Mg3MoO6 (R3) was studied in r2SCAN meta-GGA, where its κ_lat along the a axis at 600 K from the phonon Boltzmann equation in r2SCAN equals 3.57 W/m-K, its BTE-calculated b-direction phonon thermal conductivity κ_ph at 600 K in r2SCAN equals 3.57 W/m-K, its phonon thermal conductivity along the c axis at 600 K from r2SCAN Boltzmann transport calculations equals 3.15 W/m-K, its phonon mean free path at which the normalized cumulative κ_L reaches 0.5 (BTE with r2SCAN, T = 600 K) equals 14.8 nm, its lattice contribution to the thermal conductivity at 600 K (directional average, single isotope per element, r2SCAN + BTE) equals 3.45 W/m-K and its τ_4ph⁻¹/τ_tot⁻¹ for heat-carrying modes (r2SCAN-BTE, T = 600 K) equals 9.6 %.
Ca6ZrO8 (Fm-3m) was studied in r2SCAN meta-GGA, where its κ_lat along the a axis at 600 K from the phonon Boltzmann equation in r2SCAN equals 3.75 W/m-K, its BTE-calculated b-direction phonon thermal conductivity κ_ph at 600 K in r2SCAN equals 3.75 W/m-K, its phonon thermal conductivity along the c axis at 600 K from r2SCAN Boltzmann transport calculations equals 3.75 W/m-K, its phonon mean free path at which the normalized cumulative κ_L reaches 0.5 (BTE with r2SCAN, T = 600 K) equals 27.6 nm, its lattice contribution to the thermal conductivity at 600 K (directional average, single isotope per element, r2SCAN + BTE) equals 3.77 W/m-K and its τ_4ph⁻¹/τ_tot⁻¹ for heat-carrying modes (r2SCAN-BTE, T = 600 K) equals 8.7 %.